In4AlP4Sb (Imm2); PBEsol; theoretical direct gap Eg,dir: 0.276 eV
RhCu₅ (P3̄m1); r2SCAN; density of states within about 0.2 eV of the Fermi energy: 0.529 states/eV per atom
Ta₂TiMoSi₄ (Pmm2), +0.5% uniaxial strain along [010]; r2SCAN+SOC; density of states within about 0.2 eV of the Fermi energy: 0.402 states/eV per atom; energy relative to the unstrained structure: 0.261 meV atom⁻¹; σ (uniaxial, tension positive): 1.031 GPa
GdScSi (I4/mmm); optPBE-vdW; theoretical VBM–CBM gap: 0.00 eV
Ag3Sn4 (R-3m), on the lattice of Ag3Al4; r2SCAN-L (remark: doubtful: the k-mesh, or the interpolation on it, may be too coarse); density of states within about 0.2 eV of the Fermi energy: 0.313 states/eV per atom
Bi₂TeI (R3̄m); LDA; theoretical VBM–CBM gap: 0.00 eV
Ruddlesden-Popper Ba₂ZrO₄ (I4/mmm), +3% uniaxial strain along [001], other dimensions held; HSE06; mean nearest-neighbour (NN) spacing: 2.292 Å; distance from oxygen to the closest atom in its first coordination shell: 2.093 Å; longest O–neighbour distance in the first coordination sphere: 2.135 Å
Cs₂RbAsF₆ (Fm3̄m), -1.2% biaxial strain in the (110) plane; MACE-MPA-0 (machine-learned potential); energy relative to the unstrained structure: 0.997 meV atom⁻¹; mean in-plane stress (negative in compression): -0.614 GPa
Ba₄BiO₆ (R3̄c); HSE06; V/N: 19.0 A^3/atom
Ti₃Co₃RuAl (C222₁); PBEsol; cell length a: 5.888 Å; length of lattice vector b: 11.83 Å; c-axis lattice parameter: 5.882 Å; ρ: 7.271 g cm⁻³; mean nearest-neighbour (NN) spacing: 2.513 Å; distance from cobalt to the closest atom in its first coordination shell: 2.483 Å
Mg₂Sc₂Hf (I4/mmm); r2SCAN; density of states within about 0.2 eV of the Fermi energy: 0.743 states/eV per atom
MnCuS₂ (R3̄m); PBEsol; net spin moment: 0.51 μB/atom
Co3Pd5 (P4/mmm), +3% biaxial strain in the (001) plane; LDA; theoretical VBM–CBM gap: 0.00 eV
Ti4InGaC2 (R-3m); HSE06; ΔEf: -0.83 eV/atom
CdHgZn₃Se₅ (R3m); PBEsol (remark: doubtful: the gap is so narrow that the bands may be crossed or inverted); theoretical VBM–CBM gap: 0.13 eV
monoclinic Pt₃Si, -3% biaxial strain in the (100) plane, other dimensions held; r2SCAN; mean nearest-neighbour (NN) spacing: 2.351 Å; distance from silicon to the closest atom in its first coordination shell: 2.305 Å; longest Si–neighbour distance in the first coordination sphere: 2.502 Å